| Formula | Space group | Case | Method | Remark | Result |
|---|---|---|---|---|---|
| ZrTiZnGa | I4̄m2, no. 119 | - | PBEsol | - | electronic DOS in a window of about ±0.4 eV centered on the Fermi energy 0.771 states/eV per atom |
| MoB | I41/amd | (100) surface, 6.2 Å film | HSE12s | - | WF 4.29 eV |
| Ir₂S₃ | Pbcn, no. 60 | (0 1 0) facet, 6.0 Å thick film | mBEEF | doubtful: it includes the strain energy of another functional's geometry | surface energy per unit area 1.25 J m-2 |
| LaCrS₃ | Pnma, no. 62 | (0 1 0) facet, 7.5 Å thick film | PBEsol+DMFT | - | largest long-lived d-shell local moment in the paramagnetic state 3.090 μB; largest instantaneous d-electron local moment 3.324 μB |
| IrPtSi | F4̄3m, no. 216 | point defect Bi_{Si}, substituted fraction x = 1/8 | PBEsol | - | electronic DOS in a window of about ±0.4 eV centered on the Fermi energy 0.315 states/eV per atom |
| Ta₂Ni₃Al | P6₃/mmc, no. 194 | (101̄0) facet, 4.2 Å thick film | v2-sregTM | - | WF 4.21 eV |
| Sn₄Hg₂SeS₂Te₃ | Pm, no. 6 | - | HSE06 | - | strong-absorption onset (α = 10 μm⁻¹) 1.515 eV; R at 589 nm 47.55 %; index of refraction at 589 nm 4.297; imaginary refractive index (589 nm) 2.171; index of refraction at 193 nm 1.406; imaginary refractive index (193 nm) 1.809 |
| SiAsS | P1̄, no. 2 | 2D sheet, 4 monolayers | rev-vdW-DF2 | - | cleaving energy 0.31 J m-2 |
| LiBa2RuO6 | Fm-3m | - | r2SCAN | - | a-axis lattice constant 8.061 Å; volumetric mass density 6.069 g/cm^3; average nearest-neighbor distance ⟨d_NN⟩ 2.105 Å; minimum interatomic distance 1.886 Å |
| rock salt SnTe | - | point defect S_{Te}, substituted fraction x = 1/16 | PBEsol | - | substitution energy -0.08 eV |
| CuTa2O6 | Imm2 | (100) surface, 8.5 Å film | HSEsol | - | net magnetization 0.11 μB per atom |
| PdNi₅ | P6̄m2, no. 187 | (112̄0) facet, 5.1 Å thick film | r2SCAN | - | average nearest-neighbor distance ⟨d_NN⟩ 2.386 Å; film thickness t from the outermost nuclear positions 4.297 Å; minimum interatomic distance 2.327 Å |
| Mg4FeRh5 | P4/mmm | (101) surface, 6.0 Å film | r2SCAN | - | surface energy per unit area 2.04 J m-2 |
| DyWB₄ | Pbam, no. 55 | - | PBEsol | - | average volume per atom 10.3 Å^3/atom |
| Hf₃ZrO₈ | Amm2, no. 38 | - | B1WC | - | calculated width of the largest electronic gap close to E_F 5.886 eV; calculated energy separation between the highest filled and lowest empty states 5.886 eV |
| Rb2CdPb | Cmcm | neutral Rb vacancy, 32-atom cell, from the pure elements | PET-OMat-S+D3(BJ) (machine-learned potential) | - | defect formation enthalpy ΔH_f 0.94 eV |
| MgCd₄S₅ | Cm, no. 8 | - | r2SCAN | - | a-axis lattice constant 7.150 Å; b 4.128 Å; lattice parameter c 17.02 Å |
| Mg2ScTaO6 | R3 | neutral Sc vacancy, 40-atom cell | HSE06 | - | average nearest-neighbor outward relaxation at the defect site 0.145 Å; largest displacement of a host atom 0.258 Å |
| Au₂Ga₂Sn | P6₃/mmc, no. 194 | (0001) facet, 12.8 Å thick film | r2SCAN | - | surface energy per unit area 0.83 J m-2 |
| InGaAl2N4 | I-42m | neutral Ga vacancy, 32-atom cell, from the pure elements | PET-OMat-S (machine-learned potential) | - | defect formation enthalpy ΔH_f 7.07 eV |
| BaY₃Ru | P6₃/mmc, no. 194 | - | PET-OMAD-S (machine-learned potential) | - | elastic stiffness c44 15.88 GPa; Hill-averaged Poisson ratio 0.255; isotropic aggregate V_P 3.445 km/s; S-wave velocity of the polycrystalline material 1.975 km/s; Debye temperature from elastic constants 206.3 K |
| CsHgTlCl₆ | P312, no. 149 | (112̄0) facet, 3.4 Å thick film | N12-SX | - | valence band maximum below the vacuum level 8.03 eV |
| Sc₃CoAg₂ | Cmmm, no. 65 | - | HSE12s | - | calculated bandgap energy 0.00 eV |
| Sc₂PBi | P6₃/mmc, no. 194 | (112̄0) facet, 9.4 Å thick film | r2SCAN+SOC | - | calculated bandgap energy 0.00 eV |